{"compound": "orthorhombic CsAlSe₂", "space_group": "Ama2, No. 40", "system": "(110) surface plane, 11.0 Å film", "method": "hybrid DFT (HSE06)", "remark": "doubtful: the cells may differ in a second way, such as a distortion that only some of them made, so their differences needn't come from the stated change", "electron affinity (EA) [eV]": 2.50}
{"compound": "NaLi2LaP2", "space_group": "P-3m1", "system": "(10-10) surface, 11.1 Å film", "method": "hybrid DFT (HSE06)", "ionization potential [eV]": 4.28}
{"compound": "hexagonal Nb₂Mn₃Rh", "space_group": "P6₃/mmc, No. 194", "system": "neutral manganese monovacancy (VMn), 36-atom cell, from the pure elements", "method": "hybrid DFT (HSE06)", "remark": "doubtful: it includes the strain energy of another functional's geometry", "defect formation enthalpy ΔHf [eV]": 0.64}
{"compound": "orthorhombic Ca₂AgGa₅", "space_group": "Cmcm, No. 63", "method": "PET-MAD-S 1.6 (machine-learned potential)", "formation energy per atom [eV/atom]": -0.44}
{"compound": "Ba2BiNbO6", "space_group": "C2/m", "method": "DFT-PBEsol", "V/N [Å^3/atom]": 15.5}
{"compound": "monoclinic Ag₆Al", "space_group": "C2/m, No. 12", "system": "(001) surface plane, 18.8 Å film", "method": "vdW-DF2", "density of states N(E) averaged over approximately EF ± 0.2 eV [states/eV per atom]": 0.283}
{"compound": "hexagonal Zr₄C₃Si", "space_group": "P6₃/mmc, No. 194", "system": "neutral silicon monovacancy (VSi), 64-atom cell, from the pure elements", "method": "hybrid DFT (HSE06)", "remark": "doubtful: it includes the strain energy of another functional's geometry", "defect formation enthalpy ΔHf [eV]": 2.05}
{"compound": "orthorhombic Ta₅Pt", "space_group": "Cmmm, No. 65", "system": "(010) surface plane, 13.5 Å film", "method": "rMS-RPBEl", "density of states N(E) averaged over approximately EF ± 0.2 eV [states/eV per atom]": 1.000}
{"compound": "InGa4AlSb6", "space_group": "P2", "system": "neutral In interstitial, 24-atom cell, from the pure elements", "method": "PET-OMat-S (machine-learned potential)", "defect formation enthalpy ΔHf [eV]": 1.71}
{"compound": "Bi₂Sb₂S₃Te₃", "system": "lead incorporated on the bismuth sublattice (PbBi) in a sheet, 1 in 4", "method": "hybrid DFT (HSE06)", "calculated HOMO-LUMO gap [eV]": 0.050}
{"compound": "monoclinic Ni₂Cu₄SnSb₇", "space_group": "Pm, No. 6", "method": "DFT-PBEsol", "formation energy per atom [eV/atom]": -0.02}
{"compound": "hexagonal Al₅Si", "space_group": "P6̄2m, No. 189", "system": "(101̄0) surface plane, 16.9 Å film", "method": "DFT (r2SCAN)", "density of states N(E) averaged over approximately EF ± 0.2 eV [states/eV per atom]": 0.393}
{"compound": "MoCr8", "space_group": "I4/mmm", "system": "(101) surface, 10.8 Å film", "method": "v2-sregTM", "density of states N(E) averaged over approximately EF ± 0.2 eV [states/eV per atom]": 0.935}
{"compound": "tetragonal BaMgAgGe₂", "space_group": "I4̄m2, No. 119", "system": "zinc incorporated on the germanium sublattice (ZnGe), 1 in 18", "method": "GAM", "remark": "doubtful: it includes the strain energy of another functional's geometry", "ΔE_sub [eV]": 0.35}
{"compound": "orthorhombic Sr₂MgBiP", "space_group": "Cmc2₁, No. 36", "method": "DFT (r2SCAN)", "mass density [g/cm3]": 4.664, "⟨dNN⟩ [Å]": 2.866, "unit-cell edge length a [Å]": 4.534, "unit cell dimension b [Å]": 16.96, "cell parameter along the c axis [Å]": 8.139, "Bi–neighbour distance averaged over the 2 closest atoms [Å]": 3.055}
{"compound": "tetragonal Sc₃CoCu₂", "space_group": "P4/mmm, No. 123", "system": "(110) surface plane, 8.9 Å film", "method": "hybrid DFT (HSE06)", "magnetic moment [μB/atom]": 0.01}
{"compound": "monoclinic MgTl₂Cl₄", "space_group": "C2/m, No. 12", "system": "(001) surface plane, 15.1 Å film", "method": "MS0", "remark": "doubtful: it includes the strain energy of another functional's geometry", "surface energy σ [J m-2]": 0.10}
{"compound": "tetragonal CoPt", "space_group": "P4/nmm, No. 129", "method": "MEAM (force field)", "modulus of rigidity (Hill average) [GPa]": 77.11, "VRH-averaged elastic modulus E [GPa]": 208.2, "elastic stiffness constant C11 [GPa]": 369.2, "elastic stiffness constant C12 [GPa]": 178.8, "elastic stiffness constant C13 [GPa]": 180.4, "elastic stiffness constant C33 [GPa]": 285.2, "measured": "CoPt (phase not stated): Young's modulus = 196.13 GPa (tempered after quenching, partly ordered)"}
{"compound": "hexagonal Ti₂NiAl₃", "space_group": "P6₃/mmc, No. 194", "system": "(101̄0) surface plane, 13.2 Å film", "method": "HSE12s", "density of states N(E) averaged over approximately EF ± 0.2 eV [states/eV per atom]": 0.314, "DOS spin polarization near EF [%]": -12.70, "highest spin magnetic moment among all atomic sites [μB]": 1.214}
{"compound": "MgCu2-type LaAl₂", "system": "germanium incorporated on the aluminum sublattice (GeAl), 1 in 16", "method": "vdW-DF3-opt1", "remark": "doubtful: it includes the strain energy of another functional's geometry", "ΔE_sub [eV]": -0.23}
{"compound": "CoB", "space_group": "I41/amd", "system": "(110) surface, 5.2 Å film", "method": "DFT (LDA)", "calculated band gap [eV]": 0.00, "measured": "bulk CoB (Pnma): band gap = 0 eV (a metal, no gap)"}
{"compound": "tetragonal Cs₂TeCl₄Br₂", "space_group": "I4/mmm, No. 139", "system": "neutral antisite bromine on the chlorine sublattice (BrCl), 36-atom cell, from the pure elements", "method": "DFT (r2SCAN)", "defect formation enthalpy ΔHf [eV]": 0.27}
{"compound": "monoclinic Y₃PtNi₈", "space_group": "Cm, No. 8", "method": "DFT (r2SCAN)", "density of states N(E) averaged over approximately EF ± 0.4 eV [states/eV per atom]": 0.930}
{"compound": "H₂Cd₂O₃", "system": "neutral hydrogen monovacancy (VH) in a sheet, 28-atom cell", "method": "r2SCAN+D4", "remark": "doubtful", "vacuum work function [eV]": 4.80}